Within r2SCAN, against HSE06's band edges, Ni_Ge in Ag2 Cd1 Ge1 S4 (#33) is found to have a depth of the donor charge transition level from the CBM of 1.58 eV, an acceptor level position above E_v of 0.88 eV and a deepest defect level measured from the nearest band edge of 0.88 eV.

Within r2SCAN+rVV10, against HSE06's band edges, Fe_Pt in α-PtO₂ (#164) is found to have a depth of the donor charge transition level from the CBM of 2.28 eV, an acceptor level position above E_v of 1.23 eV, a deepest defect level measured from the nearest band edge of 1.23 eV, a defect PL peak position of 2.17 eV and a classical energy barrier to non-radiative capture at the defect of 10.87 eV.

Within r2SCAN, against HSE06's band edges, Fᵢ in Bi2 O6 S1 (#15) is found to have a depth of the donor charge transition level from the CBM of 2.70 eV, an acceptor level position above E_v of 1.33 eV and a deepest defect level measured from the nearest band edge of 1.33 eV.

As on Ge's site in Sn3GeO5 (P21) was studied in r2SCAN, against HSE06's band edges, where its depth of the donor charge transition level from the CBM equals 1.52 eV, its acceptor level position above E_v equals 0.81 eV and its deepest defect level measured from the nearest band edge equals 0.81 eV.

Hᵢ in Ca5 Ga6 O14 (#36) was studied in r2SCAN, against HSE06's band edges, where its depth of the donor charge transition level from the CBM equals 0.94 eV, its deepest defect level measured from the nearest band edge equals 0.94 eV, its acceptor level position above E_v equals 3.97 eV and its E_f(H_i⁺) at the VBM referenced to H₂(g) equals -2.50 eV.

Gaᵢ in hexagonal Mg₃BN₃ was studied in a hydrogen-like model (on r2SCAN's band mass) (remark: a hydrogen-like estimate), where its depth of the donor charge transition level from the CBM equals 0.07 eV.

V_Te in Ga2 Ge1 Te1 (#122) was studied in r2SCAN+rVV10, against HSE06's band edges, where its depth of the donor charge transition level from the CBM equals 0.98 eV, its acceptor level position above E_v equals 0.74 eV and its deepest defect level measured from the nearest band edge equals 0.40 eV.

Within r2SCAN, against HSE06's band edges, N_O in Mo3 O8 Zn2 (#186) is found to have a depth of the donor charge transition level from the CBM of 1.92 eV, an acceptor level position above E_v of 1.39 eV, a deepest defect level measured from the nearest band edge of 1.39 eV, a defect PL peak position of 0.88 eV and a classical energy barrier to non-radiative capture at the defect of 0.30 eV.

Hᵢ in weberite-type La₃TaO₇ was studied in r2SCAN, against HSE06's band edges, where its depth of the donor charge transition level from the CBM equals 1.41 eV, its acceptor level position above E_v equals 3.59 eV, its deepest defect level measured from the nearest band edge equals 1.41 eV and its E_f(H_i⁺) at the VBM referenced to H₂(g) equals -2.08 eV.

Within r2SCAN, against HSE06's band edges, Mo_P in β-ZnP₂ (#14) is found to have a depth of the donor charge transition level from the CBM of 0.88 eV, an acceptor level position above E_v of 1.21 eV and a deepest defect level measured from the nearest band edge of 0.57 eV.

Within r2SCAN, against HSE06's band edges, Zn_Ti in Ca1 O5 Ti2 (#59) is found to have a depth of the donor charge transition level from the CBM of 3.82 eV, an acceptor level position above E_v of 2.02 eV and a deepest defect level measured from the nearest band edge of 2.07 eV.

Clᵢ in ordered Bi₂Se₀.₅S₂.₅ (#12) was studied in r2SCAN+rVV10, against HSE06's band edges, where its depth of the donor charge transition level from the CBM equals 0.06 eV, its acceptor level position above E_v equals 0.93 eV and its deepest defect level measured from the nearest band edge equals 0.06 eV.

Mn_V in Mg3 O8 V2 (#64) was studied in r2SCAN, against HSE06's band edges, where its depth of the donor charge transition level from the CBM equals 3.52 eV, its acceptor level position above E_v equals 3.57 eV, its deepest defect level measured from the nearest band edge equals 1.44 eV, its defect PL peak position equals 2.66 eV and its classical energy barrier to non-radiative capture at the defect equals 2.08 eV.

Within r2SCAN, against HSE06's band edges, interstitial Mn in BeZnSi2P4 (I-4) is found to have a depth of the donor charge transition level from the CBM of 0.65 eV and a deepest defect level measured from the nearest band edge of 0.91 eV.

N_O in Ge1 Nb2 O6 (#15) was studied in r2SCAN, against HSE06's band edges, where its depth of the donor charge transition level from the CBM equals 1.70 eV, its acceptor level position above E_v equals 1.03 eV, its deepest defect level measured from the nearest band edge equals 1.03 eV, its defect PL peak position equals 0.95 eV and its classical energy barrier to non-radiative capture at the defect equals 0.25 eV.

Within a hydrogen-like model (on r2SCAN+rVV10's band mass), interstitial Al in As2Te2S (R-3m) (remark: a hydrogen-like estimate) is found to have a depth of the donor charge transition level from the CBM of 0.00 eV.

Within r2SCAN, against HSE06's band edges, Sn on Bi's site in Ca2Bi2O5 (P-1) is found to have a depth of the donor charge transition level from the CBM of 1.81 eV, an acceptor level position above E_v of 1.94 eV and a deepest defect level measured from the nearest band edge of 1.81 eV.

Within r2SCAN, against HSE06's band edges, Hᵢ in chalcopyrite BeSnP₂ is found to have a depth of the donor charge transition level from the CBM of 0.39 eV, a deepest defect level measured from the nearest band edge of 0.39 eV, an acceptor level position above E_v of 1.25 eV and a ΔE_form(H_i, q = +1) at the VBM of 0.92 eV.

Within r2SCAN, against HSE06's band edges, Sᵢ in PbCl2-type CaF₂ is found to have a depth of the donor charge transition level from the CBM of 6.33 eV, an acceptor level position above E_v of 5.23 eV and a deepest defect level measured from the nearest band edge of 4.79 eV.

Oᵢ in ordered In₀.₅Ga₁.₅O₃ (#2) was studied in r2SCAN, against HSE06's band edges, where its depth of the donor charge transition level from the CBM equals 2.18 eV, its acceptor level position above E_v equals 2.63 eV and its deepest defect level measured from the nearest band edge equals 1.58 eV.

Cuᵢ in hexagonal Al₄SiC₄ was studied in r2SCAN, against HSE06's band edges, where its depth of the donor charge transition level from the CBM equals 0.27 eV and its deepest defect level measured from the nearest band edge equals 0.27 eV.

Within a hydrogen-like model (on r2SCAN's band mass), Liᵢ in stannite-type Cu₂HgSnTe₄ (remark: a hydrogen-like estimate) is found to have a depth of the donor charge transition level from the CBM of 0.01 eV and a deepest defect level measured from the nearest band edge of 0.01 eV.

Within r2SCAN, against HSE06's band edges, Seᵢ in zircon-type ZrSiO₄ is found to have a depth of the donor charge transition level from the CBM of 3.79 eV, an acceptor level position above E_v of 4.06 eV and a deepest defect level measured from the nearest band edge of 2.65 eV.

Within r2SCAN, against HSE06's band edges, vanadium on the gallium site in Ga1 O4 Ta1 (#30) is found to have a depth of the donor charge transition level from the CBM of 2.33 eV, an acceptor level position above E_v of 4.07 eV and a deepest defect level measured from the nearest band edge of 2.33 eV.